Compound & Case & Theory & Remark & Minimum O-Ga distance between adsorbate O and surface Ga [Å] & Largest change in O–H bond distance upon adsorption [Å] & Largest change in oxygen-oxygen bond length on adsorption [Å] \\
\hline
H2O2 adsorbed on bare In0.5Ga0.5As(110) & coverage 0.69 per nm², intact & r²SCAN+rVV10 & the alloy is an ordered stand-in; at best metastable, as a reacted form is lower in r2SCAN+rVV10 & 2.15 & 0.025 & -0.003 \\